Calculated properties

formula & space group & theory & result \\
\hline
rhombohedral ScCoIr$_2$Ga$_4$ & R$\bar{3}$m & r2SCAN & volume 14.9 Å³ per atom \\
tetragonal PdPtAu$_6$ & P4/mmm & r2SCAN & plasma frequency 6.85 eV; rms Fermi velocity 9.48 ×10⁵ m/s; resistivity times mean free path 10.5 ×10⁻¹⁶ Ω m²; lowest plasma frequency 6.77 eV; highest plasma frequency 7.00 eV; resistivity times mean free path along best axis 9.81 ×10⁻¹⁶ Ω m² \\
tetragonal Rb$_2$TiBr$_2$Cl$_4$ & I4/mmm & r2SCAN+rVV10 shifted to the HSE06 gap & refractive index at long wavelengths 1.94; electronic permittivity 3.76; refractive index at 589 nm 2.05; birefringence at long wavelengths 0.070; birefringence at 589 nm 0.105; Abbe number 9.3 \\
URh2Ge2 & I4/mmm & r2SCAN & unscreened plasma energy of free electrons 2.87 eV; lowest plasmon 15.93 eV; plasmonic quality −ε1/ε2 at 633 nm 0.00; sunlight absorbed by an opaque piece 45 %; daylight through a 10 nm film 31 %; mean interband ε2 from 800 to 2500 nm 36 \\
ZrTaC & P3m1 & r2SCAN & mean interband ε2 from 800 to 2500 nm 27 \\
NiAs-type NiBi & P6$_3$/mmc & r2SCAN & plasma frequency 6.39 eV; rms Fermi velocity 6.91 ×10⁵ m/s; resistivity times mean free path 9.22 ×10⁻¹⁶ Ω m²; lowest plasma frequency 5.68 eV; highest plasma frequency 6.72 eV; resistivity times mean free path along best axis 8.39 ×10⁻¹⁶ Ω m² \\
Y3PdPt2In3 & P-62m & r2SCAN & mean Bader basin volume (Y) 15.4 Å³; mean Bader basin volume (Pd) 22.5 Å³; mean Bader basin volume (Pt) 29.1 Å³; mean Bader basin volume (In) 22.6 Å³ \\
orthorhombic LaPdGe$_2$ & Cmcm & r2SCAN & electrons per atom (filled shells, Ge 4s) 1.4; band centre from the Fermi level (filled shells, Ge 4s) -8.66 eV; electrons per atom (filled shells, Ge 4p) 2.7; band centre from the Fermi level (filled shells, Ge 4p) -2.97 eV \\
SmMnSi & P4/nmm & r2SCAN & colour CIELAB (L*) 75; colour CIELAB (a*) 1; colour CIELAB (b*) 4; colour CIELAB (C*) 4 \\
CsK2AgS2 & Pnnm & r2SCAN+rVV10 & quadrupole coupling size (S) 12.5 MHz; highest NQR line (S) 6.27 MHz \\
rhombohedral Li$_3$Y$_3$SnS$_8$ & R$\bar{3}$m & r2SCAN & energy above hull 14 meV/atom; cohesive energy 4.72 eV/atom; density 3.42 g/cm³; formation energy with spin-orbit coupling -1.782 eV/atom \\
monoclinic C$_{18}$H$_{18}$O$_2$S$_2$ & P2$_1$/c & r2SCAN+rVV10 & mean Bader basin volume (C) 10.0 Å³; mean Bader basin volume (H) 6.5 Å³; mean Bader basin volume (O) 18.0 Å³; mean Bader basin volume (S) 26.2 Å³ \\
cubic ZrAl$_7$ & Fm$\bar{3}$m & r2SCAN & field gradient Vzz (Zr) 0.00 ×10²¹ V/m² \\
tetragonal La$_2$Cu$_3$InGa$_4$ & P$\bar{4}$m2 & r2SCAN & field gradient Vzz (La) 6.99 ×10²¹ V/m²; field gradient's asymmetry (La) 0.44; quadrupole coupling size (La) 34.8 MHz; highest NQR line (La) 7.32 MHz; field gradient Vzz (In) -7.40 ×10²¹ V/m²; field gradient's asymmetry (In) 0.00 \\
TlLa2NpO8 & P2/m & r2SCAN shifted to the HSE06 gap & refractive index at 589 nm (at 40° from c) 2.29; refractive index at 589 nm (along b) 2.38; refractive index at 589 nm (at 47° from a) 2.51 \\
tetragonal Zr$_6$ZnIn & P4/mmm & r2SCAN & nearest neighbours (Zr–Zn) 3.07 Å; nearest neighbours (Zr–Zr) 3.07 Å; nearest neighbours (Zr–In) 3.12 Å \\